Simulation summary

AlB2-type TaB2 in P6/mmm; DFT-PBEsol; C13 210.6 GPa; C33 487.8 GPa; C44 230.2 GPa; Poisson's ratio (Voigt–Reuss–Hill average) 0.226; speed of sound (longitudinal, polycrystalline) 6.993 km/s; shear sound speed (polycrystalline) 4.160 km/s
Ta-Ga compound Ta2Ga in I4/mmm, No. 139; DFT-HSE06; C13 116.5 GPa; C33 347.7 GPa; C44 104.9 GPa; Poisson's ratio (Voigt–Reuss–Hill average) 0.324
Ca3As2 in P63/mmc; DFT-PBEsol; C13 22.05 GPa; C33 57.52 GPa; C44 17.39 GPa; 50th-percentile optical transition energy 3.694 eV; Poisson's ratio (Voigt–Reuss–Hill average) 0.320; speed of sound (longitudinal, polycrystalline) 4.574 km/s
strontium lead telluride (SrPb2Te3) in P-3m1, No. 164; HSE12; C13 30.25 GPa; C33 61.12 GPa; C44 36.13 GPa; Poisson's ratio (Voigt–Reuss–Hill average) 0.250; speed of sound (longitudinal, polycrystalline) 3.238 km/s; shear sound speed (polycrystalline) 1.870 km/s
potassium indium bromide (KInBr3) in R3, No. 146; DFT-PBEsol; C13 13.96 GPa; C33 16.73 GPa; C44 8.42 GPa; Poisson's ratio (Voigt–Reuss–Hill average) 0.355; speed of sound (longitudinal, polycrystalline) 2.546 km/s; shear sound speed (polycrystalline) 1.207 km/s
Mn-Al compound Mn2Al in I4/mmm, No. 139; DFT-HSE06; C13 167.2 GPa; C33 347.6 GPa; C44 177.5 GPa; Poisson's ratio (Voigt–Reuss–Hill average) 0.225; speed of sound (longitudinal, polycrystalline) 7.694 km/s; shear sound speed (polycrystalline) 4.583 km/s
barium calcium telluride (Ba2CaTe3) in P-3m1, No. 164; DFT-PBEsol; C13 26.23 GPa; C33 53.02 GPa; C44 27.98 GPa; Poisson's ratio (Voigt–Reuss–Hill average) 0.265; speed of sound (longitudinal, polycrystalline) 3.448 km/s; shear sound speed (polycrystalline) 1.950 km/s
strontium calcium titanium nitride (SrCaTi2N4) in P4mm, No. 99; DFT-PBEsol; C13 79.35 GPa; C33 207.5 GPa; C44 50.77 GPa; Poisson's ratio (Voigt–Reuss–Hill average) 0.376
Ru-Ni-Al compound RuNiAl2 in P4/mmm, No. 123; HSE12; C13 106.2 GPa; C33 370.6 GPa; C44 110.8 GPa; Poisson's ratio (Voigt–Reuss–Hill average) 0.246; speed of sound (longitudinal, polycrystalline) 7.061 km/s; shear sound speed (polycrystalline) 4.099 km/s
lithium hafnium sulfide (Li4HfS4) in I-42m, No. 121; WC; C13 16.75 GPa; C33 26.36 GPa; C44 9.25 GPa; Poisson's ratio (Voigt–Reuss–Hill average) 0.287; speed of sound (longitudinal, polycrystalline) 3.790 km/s; shear sound speed (polycrystalline) 2.070 km/s
Fe-Sn compound Fe5Sn in P4/mmm, No. 123; DFT-r2SCAN; C13 93.39 GPa; C33 198.5 GPa; C44 66.55 GPa; largest local magnetic moment (spin contribution) 2.946 μB; Poisson's ratio (Voigt–Reuss–Hill average) 0.329
Co-Ir-Ga-Al compound Co2Ir4GaAl in P4/mmm, No. 123; r²SCAN+rVV10; C13 209.6 GPa; C33 373.1 GPa; C44 144.1 GPa; largest local magnetic moment (spin contribution) 2.298 μB; orbital contribution to the magnetic moment of the most magnetic element 0.113 μB; Poisson's ratio (Voigt–Reuss–Hill average) 0.322